Computed values

- IrNb<sub>2</sub>HfO<sub>8</sub> (Cmmm, no. 65): DFT-PBEsol mean atomic volume 11.6 A^3/atom
- AgZn4 (I4/mmm): PET-OMat-S (machine-learned potential) bulk modulus K 69 GPa
- Sn<sub>2</sub>TaS<sub>4</sub>Se<sub>2</sub>, nanosheet: WC density of states within about 0.4 eV of the Fermi energy 0.269 states/eV per atom
- BeLiAs (P6<sub>3</sub>mc, no. 186), (11-20) surface plane, 5.8 Å thick film: DFT-HSE06 mean NN distance 2.319 Å, slab thickness between the outermost nuclei 4.104 Å, smallest interatomic separation 2.212 Å